{"formula": "CdErGaY", "sg": "#216", "xc": "PET-OMat-S (machine-learned potential)", "formation energy [eV per atom]": -0.46}
{"formula": "AlGaO3", "sg": "#167", "xc": "PBE+D3", "remark": "doubtful: it includes the strain energy of another functional's geometry", "formation energy [eV per atom]": -2.36}